{"formula": "PtNiGeSi", "sg": "Pmn21", "case": "(100) surface, 5.3 Å film", "xc": "GGA-PBEsol", "work function Φ [eV]": 4.65}
{"formula": "Lu", "sg": "P63/mmc", "case": "(0001) surface, 5.5 Å film", "xc": "r²SCAN", "work function Φ [eV]": 3.39, "observed": "Lu (hcp, P63/mmc): work function = 3.3 eV"}
{"formula": "rock salt titanium nitride", "case": "(001) face, 14.9 Å thick film", "xc": "GGA-PBE", "work function Φ [eV]": 2.88, "observed": "TiN (Fm-3m): work function = 3.74 eV (approximate value)"}
{"formula": "Al4 Cu1 Rh1", "sg": "I422, #97", "case": "(100) face, 9.1 Å thick film", "xc": "GGA-PBE", "work function Φ [eV]": 4.28}
{"formula": "Nb3 V1", "sg": "Pmma, #51", "case": "(100) face, 9.6 Å thick film", "xc": "GGA-PBE", "work function Φ [eV]": 3.75}
{"formula": "Cu2 Zn1", "sg": "I4/mmm, #139", "case": "(100) face, 6.6 Å thick film", "xc": "GGA-PBEsol", "work function Φ [eV]": 4.29}
{"formula": "Ge1 Ni1 Pd1", "sg": "Amm2, #38", "case": "(010) face, 16.6 Å thick film", "xc": "r²SCAN", "work function Φ [eV]": 4.68}
{"formula": "calcium diazenide", "sg": "I4/mmm, #139", "case": "(100) face, 7.2 Å thick film", "xc": "GGA-PBEsol", "work function Φ [eV]": 2.52}
{"formula": "cubic niobium carbide", "case": "(001) face, 4.5 Å thick film", "xc": "r²SCAN", "work function Φ [eV]": 3.28, "observed": "NbC (Fm-3m): work function = 3.8 eV"}
{"formula": "Na2LiRh3O6", "sg": "C2/m", "case": "(010) surface, 4.7 Å film", "xc": "revPBE", "work function Φ [eV]": 3.23}
{"formula": "Re1 S1 Te1", "sg": "F-43m, #216", "case": "(110) face, 8.8 Å thick film", "xc": "WC", "work function Φ [eV]": 4.80}
{"formula": "C1 Mo1 V1", "sg": "I-4m2, #119", "case": "(100) face, 8.3 Å thick film", "xc": "r²SCAN", "work function Φ [eV]": 4.30}
{"formula": "O4 Ta1 W1", "sg": "P-42_1m, #113", "case": "(100) face, 5.0 Å thick film", "xc": "GGA-PBE", "work function Φ [eV]": 4.99}
{"formula": "C3 Hf1 Ta2", "sg": "P-3m1, #164", "case": "(10-10) face, 5.5 Å thick film", "xc": "GGA-PBEsol", "work function Φ [eV]": 4.59}
{"formula": "magnesium silicide", "sg": "Fm-3m, #225", "case": "(110) face, 6.7 Å thick film", "xc": "WC", "work function Φ [eV]": 4.15}
{"formula": "Co1 Cu1 Ni1", "sg": "Imm2, #44", "case": "(110) face, 10.1 Å thick film", "xc": "GGA-PBEsol", "work function Φ [eV]": 5.11}
{"formula": "Hf1 Si4 Ti1", "sg": "Amm2, #38", "case": "(010) face, 7.2 Å thick film", "xc": "GGA-PBEsol", "work function Φ [eV]": 4.55}
{"formula": "As2 In2 Mo1 W1", "sg": "C2/m, #12", "case": "(100) face, 9.3 Å thick film", "xc": "optB86b-vdW", "work function Φ [eV]": 4.22}
{"formula": "Se2 Te2 Ti1 W1", "case": "2D sheet", "xc": "r²SCAN", "remark": "doubtful", "work function Φ [eV]": 5.02}
{"formula": "MnP", "case": "(001) film, about 9 Å thick, with B for the outermost P", "xc": "RPBE", "work function Φ [eV]": 4.44}
{"formula": "3R-niobium disulfide", "case": "2D sheet, number of layers: 4", "xc": "r²SCAN", "work function Φ [eV]": 6.24}
{"formula": "Ge1 Si1 W1", "sg": "P3_212, #153", "case": "(0001) face, 8.9 Å thick film", "xc": "r²SCAN", "work function Φ [eV]": 4.32}
{"formula": "silicon carbide", "sg": "P6_3/mmc, #194", "case": "(10-10) face, 9.9 Å thick film", "xc": "GGA-PBE", "work function Φ [eV]": 5.99, "observed": "SiC (phase not stated): work function = 3.5 eV (apparent (Richardson) work function, thermionic emission)"}
{"formula": "B20 nickel monosilicide", "sg": "P2_13, #198", "case": "(001) face, 9.0 Å thick film", "xc": "GGA-PBE", "work function Φ [eV]": 4.72, "observed": "NiSi (Pnma): work function = 4.84 eV"}